Simulation summary

When elpasolite Cs2LiLuCl6 is calculated with PBEsol, at the ground state's structure, the estimated energy of the trivalent cerium 5d state below the bottom of the conduction band is 1.60 eV.